First-principles data

At the r2SCAN+rVV10 level, RbAuThTe3 (Cmcm) shows an EFG asymmetry (Rb) of 0.60, a Vzz(Au) of -4.25 ×10²¹ V/m² and an EFG asymmetry (Au) of 0.17. According to r2SCAN, CaLaIrGa (Amm2) has an EFG asymmetry (La) of 0.62.